DFT results

## monolayer NbOCl2 in the NbOI2 structure, at +2% strain along the metal-oxygen chain axis with the other axis held, in a form with the cell's two metals shifted opposite ways, on the polar form's lattice
r2SCAN meta-GGA results
remark: not checked against measurements
relative energy vs. the polar state: 18.25 meV per 8-atom cell